Simulation summary

[r2SCAN] In6PAs5 [P3m1]: ΔH_f = -0.38 eV atom⁻¹
[SevenNet-0 (machine-learned potential)] niobium tin oxide NbSnO₄ [#65], under 3 GPa pressure: mean atomic volume = 12.3 A^3/atom